DFT results

AgAl in Fd-3m, substitutional indium on the aluminum site, 1/16 substitution
functional: PET-OMat-S (machine-learned potential)
substitution energy: 0.34 eV

KGeTaS5 in P-1, substitutional zirconium on the tantalum site, 1/6 substitution
functional: DFT (r2SCAN)
lattice constant a: 7.045 Å
lattice constant b: 7.022 Å
lattice constant c: 9.051 Å
mean distance from the doped site to its 6 nearest neighbours: 2.572 Å
change in volume per atom: 0.140 %

AgCu2Al2 (100) surface in P4/mbm, 10.7 Å thick
functional: DFT (r2SCAN)
mean distance to the nearest neighbour: 2.542 Å
distance between the film's outermost nuclei: 9.353 Å
shortest distance between two atoms: 2.475 Å

ordered LaGa0.5Al3.5 in P4mm, substitutional yttrium on the lanthanum site (next to 12 Al and 4 Ga), 1/8 substitution
functional: DFT-PBEsol
density of states within about 0.4 eV of the Fermi level: 0.456 states/eV per atom

Mg2SnSiP4 in I-4, (100) surface, 8.7 Å film
functional: DFT-PBEsol
electron affinity: 3.93 eV

Ca3Sn in P6_3/mmc, neutral tin vacancy, periodic cell with 24 atoms
functional: hybrid DFT (HSE06)
density of states within about 0.4 eV of the Fermi level: 0.523 states/eV per atom

CsKNiC4N4 in C2/c, neutral potassium vacancy, 44-atom cell, μ_i = μ_i(pure element)
functional: SevenNet-l3i5+D3(BJ) (machine-learned potential)
formation energy: 3.97 eV

thortveitite-type scandium pyrogermanate, substitutional bismuth on the germanium site, 1/6 substitution
functional: DFT (LDA)
remark: doubtful: it includes the strain energy of another functional's geometry
substitution energy: 4.90 eV

Ga4AlN2P3 in R3m
functional: DFT-PBEsol
bulk modulus: 103 GPa

K2NaNbSe4 in I-42m
functional: DFT-PBEsol
hole mass (harmonic mean over directions): 0.790 m_e
shear modulus (Hill average): 4.00 GPa
Young's modulus (Hill average): 11.18 GPa
elastic constant C11: 39.66 GPa
elastic constant C12: 7.59 GPa

MgLa3Ce3Sn in P-4m2
functional: DFT-PBEsol
largest spin moment on one atom: 0.786 μB

KGeO6I in P312
functional: hybrid DFT (HSE06)
lattice constant a: 5.020 Å
lattice constant c: 6.097 Å
density: 4.176 g/cm³
mean distance to the nearest neighbour: 1.979 Å
shortest distance between two atoms: 1.879 Å

La2Ir5B4 in Fmmm, Ag substituting for Ir (site 2 of 3), 1 in 15
functional: OFR2
density of states within about 0.4 eV of the Fermi level: 0.356 states/eV per atom

NbMo2Se6, neutral selenium vacancy (next to 1 Mo and 2 Nb) in a sheet, periodic cell with 27 atoms
functional: BEEF-vdW
theoretical widest gap near the Fermi level: 0.718 eV
theoretical gap between filled and empty levels: 0.000 eV

Sc2InN3 in Pmmm, neutral nitrogen interstitial, 24-atom cell, μ_i = μ_i(pure element)
functional: PET-OMat-S+D3(BJ) (machine-learned potential)
formation energy: 3.11 eV

TiNb2Zn6 in P6/mmm
functional: PET-OMat-S (machine-learned potential)
lowest optical phonon at the zone centre (negative if imaginary): 85.08 cm⁻¹